Computed values

Calculations on L12 AgPt3 [Pm-3m, cubic] with rev-vdW-DF2 yield a lowest optical phonon at the zone centre (negative if imaginary) of 121.0 cm⁻¹.
With PBEsol, we obtain for zinc telluride (ZnTe) (+1.2% axial strain in the [110] direction) an energy relative to the unstrained cell of 0.618 meV/atom and a uniaxial stress, positive in tension of 0.761 GPa.